First-principles data

r2SCAN+rVV10 gives a Ti atom (in Cl2Ti; bonded to 2 Cl, and to 4 O of the surface) of the adsorbed product of the step TiCl3* → TiCl2* + Cl* (earlier: TiCl4 dissociates at its bond to Cl) on bare wurtzite ZnO(10-10) (coverage 0.75 per nm²) (remark: the product may have lower forms) a shortest bond length Ti-Cl of 2.48 Å, a longest bond length Ti-Cl of 2.87 Å, a shortest bond length Ti-O (to the surface) of 1.81 Å, a longest bond length Ti-O (to the surface) of 2.10 Å and a height above the adsorbate-free surface's top heavy atom of 0.0 Å.